DFT results

HSE06 predicts that the C_Si-V_N associate in β-Si₃N₄ (on the N site with 3 Si neighbours at a mean 1.74 Å, net spin 1 μB at charge -2 and 0 μB at charge -3, in a metastable form at charge -2) (remark: it has rearranged away from the named sites; the same atoms are lower as another defect) has a transition level above valence band (-2/-3) of 3.76 eV and a transition level below conduction band (-2/-3) of 2.01 eV.

DD-RSH-CAM gives interstitial Ru in Ga7AlAs8 in F-43m (an ordered alloy) (remark: a lower state may be missing; spin-orbit coupling matters here, and is left out; less sure for a partly filled d or f shell; a charge may not be stable; this method missed its lab check) a transition level above valence band (+2/+1) of 0.18 eV and a transition level below conduction band (+2/+1) of 1.53 eV.

HSE06 on r²SCAN geometries predicts that an excess Co atom in non-crystalline Sc₂O₃ (mean over cells' lowest sites) (remark: not checked against measurements; a learned potential made the glass; an electronic state is unsure) has a transition level above valence band (0/-1) of 5.07 eV.

r²SCAN with HSE06 band edges gives the point defect Pb_B in cubic BAs in F4̄3m (remark: spin-orbit coupling matters here, and is left out; may be too deep; only probably shallow; this method missed its lab check) a transition level above valence band (+1/0) of 1.74 eV and a transition level below conduction band (+1/0) of 0.09 eV.

HSE06 on r²SCAN geometries gives an extra Sn atom in amorphous Ta3N5 (mean over cells' lowest sites) (remark: not checked against measurements; a learned potential made the glass) a transition level above valence band (+4/+2) of 1.59 eV.

DD-RSH-CAM predicts that the point defect K_Al in scandium aluminum nitride (ScAl₇N₈) in Cm (an ordered alloy, on the 2a site with 4 N neighbours at a mean 1.91 Å) has a transition level above valence band (+2/+1) of 1.01 eV, a transition level below conduction band (+2/+1) of 4.99 eV, a transition level above valence band (+1/0) of 1.71 eV and a transition level below conduction band (+1/0) of 4.30 eV.

HISS predicts that the point defect V_Ti in rutile (TiO₂) (net spin 2 μB at charge 0 and 1 μB at charge -1) (remark: one charge is never the lowest (negative U); depends on the cell's size; this method missed its lab check) has a transition level above valence band (0/-1) of 1.85 eV and a transition level below conduction band (0/-1) of 2.30 eV.

dielectric-dependent range-separated hybrid r²SCAN gives Ni on W's site beside an adatom of H in free-standing monolayer 2H-WS2 (remark: such values missed their lab check) a transition level above valence band (-1/-2) of 3.01 eV, a transition level below conduction band (-1/-2) of -0.08 eV and a transition level relative to the vacuum level (-1/-2) of -3.42 eV.

DD-r²SCAN predicts that the Ti_Hf-Hᵢ associate in HfSiO₄ in I4₁/amd (in its lowest form at each charge) (remark: not checked against measurements) has a transition level above valence band (+1/0) of 3.85 eV, a pressure coefficient of the transition level's height above the valence band (+1/0) of 29 meV/GPa and a pressure coefficient of the transition level's depth below the conduction band (+1/0) of -5 meV/GPa.

HSE06 gives the C_O-Sn_Hf associate in monoclinic HfO₂ in P2₁/c (on the O site with 3 Hf neighbours at a mean 2.08 Å, net spin 1 μB at charge +3 and 0 μB at charge +2) (remark: it has rearranged away from the named sites; one charge is never the lowest (negative U)) a transition level above valence band (+3/+2) of 2.15 eV and a transition level below conduction band (+3/+2) of 3.57 eV.

HSE06 gives the point defect Sn_P in indium aluminum phosphide (InAl₃P₄) in P4̄3m (an ordered alloy) (remark: a charge may not be stable; the host's gap may be too narrow; not checked against measurements) a transition level above valence band (+2/+1) of 0.14 eV and a transition level below conduction band (+2/+1) of 2.26 eV.

HSE06 predicts that the point defect Mn_Si in zinc-blende SiC (net spin 4 μB at charge -1 and 5 μB at charge -2) has a transition level above valence band (-1/-2) of 2.14 eV and a transition level below conduction band (-1/-2) of 0.09 eV.

DD-r²SCAN gives the Ge_Si-Nᵢ associate in diamond cubic Si (net spin 0 μB at charge +1 and 1 μB at charge 0) a transition level above valence band (+1/0) of 0.44 eV and a transition level below conduction band (+1/0) of 0.71 eV.

DD-RSH-CAM + a hydrogenic model with r²SCAN's band mass gives Br on Te's site in zinc-blende CdTe in F-43m (remark: spin-orbit coupling matters here, and is left out; this method missed its lab check) a transition level above valence band (+1/0) of 1.95 eV and a transition level below conduction band (+1/0) of 0.01 eV. When CdTe (F-43m) is measured, the defect level below the conduction band is 25 meV (for Br, donor, Br on Te site, halogen-compensated semi-insulating, transient EBC drift mobility) and the defect level below the conduction band is 26 meV, or 0.026 eV (for Br, donor, halogen on Te site, electron trap depth, transient EBC).

r2SCAN gives the point defect C_O in A-type La₂O₃ (net spin 0 μB at charge +6 and 1 μB at charge +5, in a metastable form at charge +5) (remark: it has rearranged away from the named sites; one charge is never the lowest (negative U); an unsure charge correction; this method missed its lab check) a transition level above valence band (+6/+5) of 2.30 eV and a transition level below conduction band (+6/+5) of 1.93 eV.

DD-RSH-CAM predicts that Pd on Hf's site in HfZrO4 in P-1 (an ordered alloy) (remark: less sure for a partly filled d or f shell) has a transition level above valence band (-3/-4) of 6.13 eV and a transition level below conduction band (-3/-4) of 0.40 eV.

r2SCAN gives the point defect Cu_Ti in tetragonal SrTiO₃ (net spin 1 μB at charge +2 and 0 μB at charge +1) (remark: depends on the cell's size; the host itself traps this carrier about as well; may include a distortion of the host itself; this method missed its lab check) a transition level above valence band (+2/+1) of 0.08 eV and a transition level below conduction band (+2/+1) of 2.23 eV.

DD-RSH-CAM gives the point defect Au_Mg in magnesium zinc oxide (MgZnO₂) in Pmc2₁ (an ordered alloy) (remark: spin-orbit coupling matters here, and is left out; less sure for a partly filled d or f shell; the host's gap may be too wide; this method missed its lab check) a transition level above valence band (+1/0) of 2.42 eV, a transition level below conduction band (+1/0) of 3.31 eV, a transition level above valence band (0/-1) of 3.28 eV and a transition level below conduction band (0/-1) of 2.46 eV.

DD-r²SCAN predicts that the point defect As_O in m-ZrO₂ (on the O site with 4 Zr neighbours at a mean 2.21 Å, net spin 1 μB at charge +4 and 0 μB at charge +3) (remark: it has rearranged away from the named sites; one charge is never the lowest (negative U)) has a transition level above valence band (+4/+3) of 2.02 eV and a transition level below conduction band (+4/+3) of 3.99 eV.

DD-RSH-CAM gives the point defect Cu_Al in cubic AlP (remark: less sure for a partly filled d or f shell; this method missed its lab check) a transition level above valence band (0/-1) of 0.63 eV, a transition level below conduction band (0/-1) of 1.86 eV, a transition level above valence band (-1/-2) of 1.96 eV and a transition level below conduction band (-1/-2) of 0.53 eV.

HSE06 gives the point defect Ag_Si in Si₂CN₄ in Aea2 (remark: less sure for a partly filled d or f shell; the host's gap may be too narrow) a transition level above valence band (+2/+1) of 0.72 eV, a transition level below conduction band (+2/+1) of 5.06 eV, a transition level above valence band (+1/-1) of 1.85 eV, a transition level below conduction band (+1/-1) of 3.94 eV, a transition level above valence band (-1/-2) of 2.14 eV and a transition level below conduction band (-1/-2) of 3.64 eV.

r²SCAN with HSE06 band edges + a polaron self-interaction correction predicts that the point defect Br_O in trigonal LiNbO₃ (remark: the host's gap is unsure; this method missed its lab check) has a transition level above valence band (+1/0) of 4.33 eV and a transition level below conduction band (+1/0) of 0.70 eV.

DD-RSH-CAM predicts that the point defect Ir_As in monoclinic As₂Se₃ (on the 4e site with 3 Se neighbours at a mean 2.43 Å) (remark: a lower state may be missing; spin-orbit coupling matters here, and is left out; less sure for a partly filled d or f shell) has a transition level above valence band (0/-2) of 1.58 eV and a transition level below conduction band (0/-2) of 0.57 eV.

HSE06 (relaxed in HSE06) gives O_i in a-In-Ga-Zn-O (In:Ga:Zn = 5:1:6) (at a site where it rests at charge 0 as a peroxide ion, with O bonded to Zn at 1.97 Å, Zn at 1.99 Å, and O bonded to In at 2.15 Å, In at 2.24 Å) (remark: a learned potential made the glass; not checked against measurements, and a related check on crystals missed; one site in one model; includes a lasting rearrangement of the glass) a transition level above valence band (0/-2) of 1.65 eV.